Calculated properties

| compound | method | dopant segregation energy referenced to the bulk [eV] | change in electron barrier height (ΔΦ_B,n) [eV] |
|---|---|---|---|
| Ga substituting for Si in plane 5 (site 1, 4 Si neighbors) at the a-Ti0.50Si0.50/Si interface, sample 1 | HSE06 + spin-orbit coupling | -0.773 | 0.882 |